HSE06 at r2SCAN's lattice run on β-Si3N4 in P6_3/m, S_N, charge -3, C1 but nearly Cs symmetry finished: average S–Si bond length over 2 bonds to the defect S = 2.241 angstrom